Q: What does HSE06-D3(BJ)//r2SCAN+rVV10 give for the etch step (*Ge)GeBr3 + Br(g) → *Ge• + GeBr4(g) (Br• breaking the last Ge-Ge back bond; once the site has reacted with 2 HBr) on Ge(111), with one H on each top Ge atom (1.25 nm² cell) (remark: this method missed its lab check on barriers; a barrierless path may exist; its electronic state is in doubt; semilocal DFT tends to lower or remove radicals' barriers; without the halogen atom's spin-orbit coupling)?
A: The energy of the transition state relative to the isolated reactants is 0.34 eV.

Task: estimate the harmonic transition-state theory on rev-vdW-DF2 result for the step Si3H8* → SiH3SiH2* + SiH3* on the (100) surface of CoSi, Co/Si-terminated, precovered with 0.6 iPr-dad per nm² (1.56 nm² cell, iPr-dad: 1,4-diisopropyl-1,4-diazabutadiene) (remark: this method missed its lab check on clean surfaces' barriers; an adsorbate has partly split; an adsorbed state may be short-lived; it may split as it lands).
Answer: 200 °C forward rate constant, log10(k/s⁻¹) 8.6, 300 °C forward rate constant, log10(k/s⁻¹) 9.3 and 400 °C forward rate constant, log10(k/s⁻¹) 9.8

Q: What does binary-encounter-Bethe (BEB) theory on G0W0 levels//ωB97X-D3(BJ) give for gaseous MoCl5(NHMe2) (name: pentachloro(dimethylamine)molybdenum) (remark: not checked against measurements)?
A: The Maxwellian-averaged ionization rate coefficient at an electron temperature of 2 eV is 7.2e-16 m³/s, the Maxwellian-averaged ionization rate coefficient at an electron temperature of 3 eV is 6.4e-15 m³/s, the Maxwellian-averaged ionization rate coefficient at an electron temperature of 5 eV is 4.3e-14 m³/s and the Maxwellian-averaged ionization rate coefficient at an electron temperature of 10 eV is 2.3e-13 m³/s.

Q: What does RPBE-D3//r2SCAN+rVV10 give for MoF6/bixbyite-Y2O3(111) (clean surface) (molecular adsorption, coverage 0.52 nm⁻²) (remark: not checked against measurements; at best metastable, as a reacted form is lower in r2SCAN+rVV10)?
A: The binding energy to the surface (negative if bound) is -2.64 eV.

Task: estimate the r2SCAN+rVV10 result for zinc-blende-type ZnO alloyed with Al, with cation-site fractions of 4.17% Al and 2.08% compensating vacancies (fully relaxed, single Zn45Al2O48 SQS).
Answer: a-axis lattice constant 4.528 Å

Q: What does transition-state theory on r2SCAN+rVV10 give for the reaction Ge-Ge + HF → Ge-F + H-Ge of one molecule with one Ge-Ge bond in GeSe (amorphous) (reaction at one typical bond 2.53 Å long, with 2 Se and 2 Ge around the attacked germanium and 2 Se and 2 Ge around the outgoing one, whose remaining bonds lie 95°, 108° and 139° from the reacting bond) (remark: not checked against measurements; a learned potential made the glass; no tunnelling or back reaction)?
A: The log₁₀ A (pre-exponential factor A in s⁻¹, with zero-point correction, 900 °C) is 13.4.

Task: estimate the PBEsol ΔSCF on r2SCAN+rVV10 geometries result for an F atom (bonded to 2 Zn of the surface) of reacted NF3 (split into FN (on O) and 2 × F (on Zn)) on bare wurtzite ZnO(10-10) (coverage 0.75 per nm²) (remark: its lab check passed, but had no case like this; other products may be lower).
Answer: F 1s core ionization energy (relative to the vacuum level of the surface with no adsorbate, calibrated using one experimental peak) 688.95 eV

Task: estimate the HISS + transition-state theory with r2SCAN prefactors result for amorphous Ga2O3 containing an H_i defect (sample #5, 180 atoms) (remark: a learned potential made the glass; the activation energy is too high, to judge by measurements).
Answer: log10(D [cm²/s]) (q = +1, T = 100 °C) -19.5, log10(D [cm²/s]) (q = +1, T = 200 °C) -15.7, log10(D [cm²/s]) (q = +1, T = 300 °C) -13.2 and log10(D [cm²/s]) (q = +1, T = 400 °C) -11.5

Task: estimate the r2SCAN result for a Sc–P defect pair (Sc_Si–P_Si) in 4H-silicon carbide (4H host, defect of charge 0 at the Si site having 4 C atoms between 1.88 and 1.89 Å away).
Answer: net atomic charge from Bader analysis for one C atom 1.2 Å from the center of the defect -2.48 e, C Bader charge averaged over 2 atoms located 2.4 Å from the center of the defect -2.47 e, C Bader charge averaged over 2 atoms located 2.6 Å from the center of the defect -2.64 e, net atomic charge from Bader analysis for one Si atom 2.6 Å from the center of the defect 2.73 e, net atomic charge from Bader analysis for one C atom 3.2 Å from the center of the defect -2.50 e and net atomic charge from Bader analysis for one C atom 3.4 Å from the center of the defect -2.71 e

Task: estimate the r2SCAN result for the (100) face of zirconium disilicide in Cmcm, no. 63 (C49 structure (c < a < b), relaxed 16.6 Å slab in a 1×1 cell, atoms of the cut plane divided between the halves, one face ending in 1 Zr and 1 Si per cell, the other in 1 Zr and 3 Si per cell, face ending in 1 Zr and 1 Si per cell, Si atom 0.68 Å below the outermost atom) (remark: r2SCAN probably overstates the clean faces' magnetism).
Answer: outward relaxation relative to the bulk-terminated position 1.12 Å, in-plane displacement from the bulk position 2.21 Å, q_Bader -0.10 e, closest Si–Si separation 2.394 Å and local magnetic moment 0.00 μB

Task: estimate the transition-state theory on ωB97M-V//r2SCAN+rVV10 result for the reaction O-TaCl4* + H2O → O-TaCl3(OH)* + HCl (co-reactant's ligand exchange; following O-H* + TaCl5 → O-TaCl4* + HCl; the grafted Ta is bonded to two O of the surface; one surface proton has also moved) on hydroxylated hexagonal La2O3(0001), with 10.0 OH per nm² (1.20 nm² cell) (remark: r2SCAN+rVV10 missed its lab check on barriers; a lower path may exist; the products lie above the transition state; the saddle may be that of another motion).
Answer: log₁₀ of the first-order rate constant for reaction from the adsorbed state, in s⁻¹, at 300 °C 8.2 and log₁₀ of the first-order rate constant for reaction from the adsorbed state, in s⁻¹, at 400 °C 9.0

Task: estimate the r2SCAN+rVV10 result for the band of the wag of NH2 bonded to Hf and Si (mixed with the twist of NH2 bonded to Hf and Si; the highest in wavenumber of 3 such; one mode per cell) at the reacting site after the step N-H* + HfCl4 → N-HfCl3* + HCl on β-Si3N4(0001) (NH2: 6.0 nm⁻², NH: 6.0 nm⁻²) (in-plane cell area of 1.5 nm²) (remark: not checked against measurements; the product may have lower forms).
Answer: integrated IR absorption intensity per cell, polarised along the surface normal 33 km/mol

Task: estimate the PBEsol result for the band of the bend of OH bonded to Si (mixed with the motion of the slab's own bonds; Si-O stretch of OH bonded to Si; the lower in wavenumber of 2 such; 2 modes per cell) at the reacting site after the step O-H* + HfCl4 → O-HfCl3* + HCl on α-cristobalite SiO2(101) with 4.9 single silanols per nm² (1.6 nm² cell) (remark: not checked against measurements; the product may have lower forms; less sure, as it couples to atoms that were held; rough, from few k-points).
Answer: IR intensity per cell summed over both in-plane directions 390 km/mol

Q: What does r2SCAN with HSE06 band edges give for Cr at an interstitial site (Cr_i) in ferroelectric strontium bismuth tantalate (chemical potentials referenced to the elemental phases) (remark: a lower state may be missing; not checked against measurements)?
A: The defect formation energy E^f for a mid-gap Fermi level is -2.54 eV and the thermodynamically stable charge state at E_F = E_VBM + E_g/2 is 4 e.

Q: What does r2SCAN on r2SCAN+rVV10 geometries give for a surface W atom (bonded to 10 W, and to 3 C of the adsorbate; level with the adsorbate-free surface's top heavy atom) beside intact adsorbed ZrCp(NMe2)3 on pristine tungsten (110) substrate (θ = 0.88 nm⁻²) (remark: partly dissociated, with a bond stretched by over 18%)?
A: The ground-state partial charge on W from Bader analysis is 0.37 e and the q_Bader(W) with the core hole (hole charge included) is -0.22 e.

Q: What does ωB97X-D3(BJ) give for the gas-phase oxygen transfer WCp2 + N2O → WOCp2 + N2?
A: The entropy of activation at 298 K and 1 bar relative to the separated reactants on the triplet path is -157.6 J/(mol K) and the ΔZPE‡ relative to separated reactants (triplet path) is 2.6 kJ/mol.

Q: What does r2SCAN give for an H atom (neighbours In at 1.91 Å (which has 3 O), Zn at 1.99 Å (4 O), Zn at 2.07 Å (4 O); nearest O at 2.47 and 2.48 Å) at an O vacancy with one H 3.6 Å away (charge 0; as H on metal; the missing O was bonded to 3 In; the metals nearest to the vacant site are In at 2.0 Å, In at 2.0 Å, In at 2.7 Å, In at 3.4 Å and In at 3.5 Å) in amorphous indium-zinc oxide (2:1 In:Zn) (remark: not checked against measurements; a learned potential made the glass; it may ionize in a larger cell; this form is never the stable one in HSE06)?
A: The one-third of the trace of the ¹H hyperfine tensor is 54.9 MHz, the smallest-magnitude principal value of the ¹H hyperfine tensor is 53.7 MHz, the ¹H hyperfine coupling tensor principal component (intermediate in magnitude) is 54.0 MHz and the A_max(¹H) (hyperfine principal value of largest magnitude) is 57.0 MHz.

Task: estimate the r2SCAN+rVV10 result for the reaction Si-Si + HBr → Si-Br + H-Si of one molecule with one Si-Si bond in amorphous SiOₓ with x = 1.75 (modelled as Si40O70) (at one 2.35 Å bond picked as typical, with the attacked Si bonded to 3 O and 1 Si, and the leaving Si to 3 O and 1 Si at angles of 106°, 109° and 117° to the bond) (remark: this method missed its lab check on reaction energies; the glass is a bond-switching model; other bonds change too).
Answer: Gibbs free energy of reaction at 25 °C with each gas at 1 bar 1.47 eV, Gibbs free energy of reaction at 400 °C with each gas at 1 bar 2.07 eV and Gibbs free energy of reaction at 900 °C with each gas at 1 bar 2.85 eV

Q: What does DD-PBE0 on HSE06 geometries give for a Re-for-Al substitution (Re_Al) in alpha-alumina in R-3c, no. 167 (charge -1, spin 1/2, about C1 symmetry, nucleus: Al with 6 O at 1.81 to 2.00 Å, 3.28 Å from the atom with the most spin) (remark: the isotropic part lacks core polarization)?
A: The isotropic ²⁷Al HFCC is 9.33 MHz and the axial part b of the aluminum-27 hyperfine interaction (A∥ = A_iso + 2b) is 0.78 MHz.

Task: estimate the LDA on r2SCAN+rVV10 geometries result for a free-standing (100) film of 6 cation layers cut from polar orthorhombic (Pca21) Hf0.5Zr0.5O2 (polar axis c, Hf and Zr in alternate planes, bare) (remark: not checked against measurements; it may have no barrier to the lower form; only metastable).
Answer: surface energy σ (mean of both faces) 1.8 J/m², excess energy over the monoclinic bulk crystal (space group P21/c) 526.6 meV per cation and E_vac(P+ face) − E_vac(P− face) -0.18 eV

Task: estimate the HISS result for an O vacancy with 2 N in place of 2 O beside it near the interface of amorphous Al2O3 on β-Ga2O3(-201) (interface 1, 1.1 Å deep in β-Ga2O3) (remark: one site in one model; the defect moves or rebonds away from this site; includes a wider rearrangement of the stack; a broken-symmetry spin state; not checked against measurements).
Answer: passivation reaction energy (negative if exothermic) exchanging atoms with N2 molecules and O2 molecules (Fermi level at mid-gap of β-Ga2O3) 9.28 eV

Task: estimate the HSE06 result for a H–Zr defect pair (H_i–Zr_Al) in wurtzite aluminum nitride in P63mc, no. 186 (charge -1, spin 1/2, about Cs symmetry, nucleus: Al with 4 N at 1.81 to 1.90 Å, 3.23 Å from the atom with the most spin, mean of 2 alike) (remark: the isotropic part lacks core polarization).
Answer: isotropic ²⁷Al HFCC 52.3 MHz and axial part b of the aluminum-27 hyperfine interaction (A∥ = A_iso + 2b) 2.54 MHz

Task: estimate the r2SCAN+rVV10 result for the reaction O-AlMeCl* + H2O → O-AlCl(OH)* + CH4 (co-reactant's ligand exchange; following O-H* + AlMe2Cl → O-AlMeCl* + CH4; the grafted Al is bonded to one O and one OH of the surface) on amorphous HfO2 with a surface OH density of 6.7 nm⁻² (in-plane supercell area of 1.19 nm²) (remark: one patch of a glass that a learned potential made; charges from the smooth valence density).
Answer: QTAIM charge on the reacting Al atom at the transition state 2.44 e, QTAIM charge on the reacting C atom at the transition state -0.60 e, QTAIM charge on the reacting O atom at the transition state -1.30 e and QTAIM charge on the reacting H atom at the transition state 0.38 e

Task: estimate the HISS result for amorphous SnO2 containing an H_i defect (remark: a learned potential made the glass; not checked against measurements; some of its traps are shallow in r2SCAN, and may ionise in a larger cell).
Answer: standard deviation across sites of the energy of a hydroxyl next to two trapped electrons relative to the hydride in charge state -1 0.55 eV

Task: estimate the DD-PBE0 on HSE06 geometries result for a Co-for-Ti substitution (Co_Ti) in anatase titanium dioxide (charge +1, spin 1, about Cs symmetry, nucleus: Ti with 6 O at 1.94 to 2.00 Å, 3.01 Å from the atom with the most spin) (remark: hardly checked against measurements for such a metal; a lower, rearranged state exists).
Answer: A_iso(⁴⁷Ti) -1.31 MHz and ⁴⁷Ti anisotropic hyperfine coupling b (A∥ = a + 2b) -0.18 MHz

Task: estimate the LDA result for polar orthorhombic (Pca21) Hf0.5Zr0.5O2 with S on 1.56% of the anion sites (stress-free, one quasi-random Hf16Zr16O63S cell, single domain, axis 1 the long one and 3 along the polarization as counted from fluorite) (remark: not checked against measurements).
Answer: piezoelectric strain constant d33 -3.3 pm/V, piezoelectric strain constant d31 -1.0 pm/V, piezoelectric strain constant d32 -2.3 pm/V, piezoelectric strain constant d15 -1.8 pm/V, piezoelectric strain constant d24 8.6 pm/V and film piezoelectric modulus d33,f under substrate clamping, along c -4.45 pm/V

Q: What does BEEF-vdW on rescaled rev-vdW-DF2 geometries give for subsurface interstitial N in the ferromagnetic Ni(111) slab (2.1 N/nm², most stable site at depth ≤ 2.15 Å) (remark: the same calculation in rev-vdW-DF2 missed its lab check on pure metals)?
A: The energy of absorption per N atom from NH3 gas with release of 3/2 H2 gas (negative if exothermic) is 1.51 eV and the energy relative to adsorbed N is 0.67 eV.

Q: What does r2SCAN with HSE06 band edges give for Ru on Al's site in Ga3AlP4 in P-43m (an ordered alloy) (remark: less sure for a partly filled d or f shell; a charge may not be stable)?
A: The trap level E_t − E_v (-/2-) is 1.99 eV and the trap depth E_c − E_t (-/2-) is 0.30 eV.

Task: estimate the B2GP-PLYP-D3(BJ)//ωB97X-D3(BJ) result for the gas-phase dissociative ionization e⁻ + Ti(tBu)(OMe)3 → Ti(tBu)(OMe)2⁺ + OCH3 + 2 e⁻ (remark: not checked against measurements).
Answer: 0 K thermochemical threshold energy 10.42 eV

Q: What does HSE06 ΔSCF on r2SCAN geometries give for an In atom (neighbours O at 2.09, 2.14, 2.21, 2.24 and 2.28 Å; H at 1.84 Å; nearest metal Ga at 3.09 Å; 1.84 Å from the defect) at an O vacancy holding two H (charge 0; as two H on metals; the missing O was bonded to 3 In and 1 Ga; nearest metals In at 2.1 Å, Ga at 2.2 Å, In at 2.3 Å, In at 2.4 Å and In at 3.3 Å) in amorphous indium-gallium oxide (3:1 In:Ga) (remark: not checked against measurements; a learned potential made the glass)?
A: The In 3d XPS binding energy shift vs. the mean over In atoms in the defect-free film is -0.35 eV.

Q: What does r2SCAN give for a Mn–Mg defect pair (Mn_Ga–Mg_Ga) in wurtzite gallium nitride (charge -1, Cs symmetry, local vibrational mode: the 3rd highest of 4, in a phonon gap) (remark: its lab check passed, but had no case like this)?
A: The ²⁴Mg → ²⁶Mg isotope shift of the harmonic frequency (defect Mg atom substituted) is -5.0 cm-1.

Task: estimate the dielectric-dependent r2SCAN hybrid on r2SCAN geometries result for As on Si's site at the Frank partial of vacancy type in Si in Fd-3m (Burgers vector 1/3⟨111⟩, line along ⟨110⟩, fault plane (111), core structure: 5/7 ring, with every atom fourfold, one defect per 15.4 Å of line) (remark: the same calculation in r2SCAN missed its lab check).
Answer: binding energy to the dislocation in charge state +1 (positive = attractive) 0.36 eV